First-principles data

With GGA-PBEsol, we obtain for CrMgF5 (space group No. 15) (spins 90° spiral) a net magnetic moment μ of 0.00 Bohr magnetons per atom.
With r²SCAN, we obtain for a 2D sheet of Sb2S3 (antimony trisulfide) an avg. NN distance r_NN of 2.488 angstrom, an a-axis lattice constant of 3.796 angstrom and a d_avg (S site to first-shell neighbours) of 2.826 angstrom.
With r²SCAN, we obtain for GaFeMn2N (space group No. 123) an a-axis lattice constant of 4.028 angstrom, a c-axis length of 3.738 angstrom, a density of 6.831 g/cm^3 and an avg. NN distance r_NN of 2.103 angstrom.
Calculations on Au5Li (space group No. 10) with GGA-PBEsol yield a volume of 16.5 Å3/atom.